HSE06 gives a Ca–Ge defect pair (Ca$_{\mathrm{Al}}$–Ge$_{\mathrm{Al}}$) in alpha-Al$_{2}$O$_{3}$ (R$\bar{3}$c, No. 167) (charge -1, spin 1/2, about C3 symmetry, nucleus: Al with 6 O at 1.84 to 1.99 Å, 3.51 Å from the atom with the most spin, mean of 3 alike) (remark: this charge is never the stable one) an e²qQ/h of ²⁷Al of 2.93 MHz, an EFG asymmetry parameter η of 0.81, an integrated spin magnetization in the atom's Voronoi volume of 0.003 electrons, an integrated s spin density inside the atomic PAW sphere of 0.001 electrons, a p-orbital spin population in the atom's PAW sphere of 0.001 electrons and a d-projected spin magnetization within the atom's PAW sphere of 0.001 electrons.

PBEsol on HSE06 geometries predicts that Si on Al's site next to interstitial N in wurtzite AlN (P63mc) (charge -1, spin 1/2, about C1 symmetry, nucleus: Al with 5 N at 1.92 to 2.08 Å, 2.94 Å from the atom with the most spin) (remark: this charge is never the stable one) has an e²qQ/h of ²⁷Al of -1.87 MHz and an integrated spin magnetization in the atom's Voronoi volume of 0.012 electrons.